Simulation summary

PBEsol predicts that CdMg2ZnS4 (#156) has a formation energy of -1.05 eV per atom.
optB88-vdW gives Ag2AuIn4 (#12) (remark: doubtful: it includes the strain energy of another functional's geometry) a formation energy of -0.04 eV per atom.
r2SCAN+rVV10 gives KCNTe (#57) (remark: doubtful: it includes the strain energy of another functional's geometry) a formation energy of -0.29 eV per atom.
r²SCAN gives 1T-NbS2 (P-3m1) (remark: doubtful: it includes the strain energy of another functional's geometry) a formation energy of -1.19 eV per atom. As measured, NbS2 (phase not stated) has a formation enthalpy of -356 kJ/mol (298.15 K).
GAM gives CdZn4SSe4 (#119) a formation energy of -0.55 eV per atom.
rVV10 predicts that Ti3VS6Se2 (#156) has a formation energy of -1.12 eV per atom.
PET-OMat-S (machine-learned potential) gives Os5Sn2Si (#139) a formation energy of 0.40 eV per atom.
optB88-vdW predicts that Ti2SiMoC4 (#12) (remark: doubtful: it includes the strain energy of another functional's geometry) has a formation energy of -0.28 eV per atom.
vdW-DF-cx gives Cs4Ag2AsP (#38) (remark: doubtful: it includes the strain energy of another functional's geometry) a formation energy of -0.38 eV per atom.
r²SCAN gives Au5AgSb (#123) a formation energy of 0.02 eV per atom.
PBEsol predicts that In3Ga4PAs6 (Cm) has a formation energy of -0.25 eV per atom.
HSE06 predicts that ZrTa3Pt2Ge4 (#1) (ordered P1 structure with 50% unlike-atom pairs) (remark: doubtful: it includes the strain energy of another functional's geometry) has a formation energy of -0.52 eV per atom.